| formula | space group | functional | bulk elastic modulus [GPa] |
|---|---|---|---|
| Zn<sub>5</sub>OSe<sub>4</sub> | No. 119 | MACE-MPA-0+D3(BJ) (machine-learned potential) | 71 |
| TiSTe | No. 166 | rVV10 | 34 |